Calculated properties

Calculations on an O atom (bonded to 1 In, 1 Ga and 2 Zn; 2.92 Å from the defect) at an O vacancy (charge 0; the missing O was bonded to 2 Ga and 1 Zn; nearest metals Zn at 1.6 Å, Ga at 1.8 Å, Ga at 1.8 Å, Zn at 3.2 Å and In at 3.4 Å) in melt-quenched amorphous InGaZnO<sub>4</sub> (quench rate 270 K/ps) with DFT (r2SCAN) (remark: not checked against measurements; a learned potential made the glass; with the core hole its sign may differ) yield an initial-state O 1s core-level binding energy shift relative to the O average in the defect-free film of 0.37 eV and an initial-state O 1s core-level shift (CLS) from the same atom's binding energy in the pristine structure of 0.11 eV.